Calculated properties

## HNMe2 adsorbed on Ge(111), with one H on each top Ge atom, 0.80 intact molecules per nm²
HSE06-D3//r2SCAN+rVV10 results
remark: not checked against measurements
adsorption energy (negative if bound): -0.32 eV

## Al$_{3}$Ni$_{2}$ (P$\bar{3}$m1), P$_{i}$ diffusion, stable configuration: substitutional P on the Al sublattice plus the ejected Al atom
PBEsol on rescaled r2SCAN geometries results
remark: not checked against measurements
migration barrier for diffusion within the (001) plane (without zero-point energy): 0.86 eV
migration barrier for diffusion within the (001) plane (with zero-point energy from r2SCAN): 0.84 eV